Calculated properties

epsilon-Fe5Al8, substitutional Mo impurity at the Al site (Mo_Al) (12-fold site), 1 in 16 by DFT (LDA) (remark: doubtful: it includes the strain energy of another functional's geometry) => energy of substitution 1.65 eV
Sc2Pd4ZnIn in R-3m by r2SCAN+SOC => density of states N(E) averaged over approximately E_F ± 0.4 eV 0.508 states/eV per atom
A15 V3Pd in Pm-3n, substitutional Mn impurity at the vanadium site (Mn_V), 1 in 24 by DFT-PBEsol => density of states N(E) averaged over approximately E_F ± 0.4 eV 1.317 states/eV per atom, spin polarisation of the electronic states near the Fermi level -0.46 %, largest atomic spin magnetic moment 1.921 Bohr magnetons
tetragonal Hf3Si2 in P4/mbm, substitutional Pd impurity at the Si site (Pd_Si), 1 in 12 by DFT-r2SCAN => unit cell dimension a 7.026 angstrom, c-axis lattice parameter 3.664 angstrom, avg. dopant–NN distance (9 neighbors) 2.777 angstrom, relative variation of the volume per atom 0.811 %
triclinic Ti2WMoC3 in P1, substitutional Hf impurity at the Ti site (Hf_Ti) (site 2 of 2), 1 in 8 by HSEsol => density of states N(E) averaged over approximately E_F ± 0.4 eV 0.288 states/eV per atom
stannite-type Cu2ZnSiTe4, substitutional In impurity at the Cu site (In_Cu), 1 in 8 by DFT (LDA) => computed highest occupied to lowest unoccupied eigenvalue gap 0.000 eV
Cd2SeTe in Cm, (010) surface, 11.1 Å film by MS-B86bl (remark: doubtful: it includes the strain energy of another functional's geometry) => specific surface energy 0.14 J/m^2
AlAsSiS, 2D slab by HSE12s => computed width of the largest electronic gap close to E_F 2.437 eV, computed highest occupied to lowest unoccupied eigenvalue gap 2.437 eV
rhombohedral Pd3SbO8 in R-3m, neutral He interstitial defect (He_i), 24-atom cell by DFT-r2SCAN => density of states N(E) averaged over approximately E_F ± 0.4 eV 0.432 states/eV per atom
cubic Y6In2C(111) surface in Fm-3m, 22.4 Å film by r2SCAN+D3(BJ)-ATM+SOC => density of states N(E) averaged over approximately E_F ± 0.2 eV 0.712 states/eV per atom
trigonal Mo4S5Se2Te in P3m1, substitutional Cl impurity at the S site (Cl_S) (site 3 of 5), 1 in 15 by r2SCAN+D3(BJ) (remark: doubtful: the moment doesn't fit the electron count, so bands are partly filled on this k-mesh) => total spin magnetic moment of the cell 0.680 Bohr magnetons, largest atomic spin magnetic moment 0.171 Bohr magnetons
FeIr7 in I4/mmm, Pt substituting for Fe, 1 in 4 by DFT-PBEsol (remark: doubtful) => total spin magnetic moment of the cell 2.508 Bohr magnetons
orthorhombic WMo3C4(100) surface in Pmn21, 7.2 Å film by r2SCAN+SOC => work function 4.36 eV
LuAl3C3 in P63/mmc, Zn substituting for Al (4-fold site), 4.17% Zn by DFT-r2SCAN => unit cell dimension a 3.393 angstrom, c-axis lattice parameter 17.02 angstrom, relative variation of the volume per atom 0.195 %
tetragonal Zr2GaSb3 in P-4m2 by r2SCAN+rVV10 => density of states N(E) averaged over approximately E_F ± 0.4 eV 0.343 states/eV per atom
ZrPd5Zn4 in P4/mmm, In substituting for Zn (site 2 of 2), 1 in 16 by DFT-r2SCAN => unit cell dimension a 3.041 angstrom, c-axis lattice parameter 16.16 angstrom, avg. dopant–NN distance (8 neighbors) 2.703 angstrom, relative variation of the volume per atom 1.303 %